{"compound": "Al2Ga3BN6", "space_group": "Cm, monoclinic", "system": "under 2 GPa", "method": "DFT-PBEsol", "conduction-band effective mass [m_0]": 0.28}